First-principles data

Crystal, Symmetry, System, Theory, Result
L12 titanium trialuminide, -, +1.5% (001) biaxial strain, MN15-L, density of electronic states g(E) within roughly 0.2 eV on either side of the Fermi level 0.552 states/eV per atom; mean carrier speed at the Fermi energy 5.385 10⁵ m/s
intermetallic MgCo4Ga3, "P4/mmm, no. 123", -, MACE-MPA-0 (machine-learned potential), modulus of rigidity (Hill average) 75.37 GPa; Hill Young's modulus E_H 193.2 GPa; C11 267.1 GPa; C12 64.45 GPa; C13 116.3 GPa; C33 199.9 GPa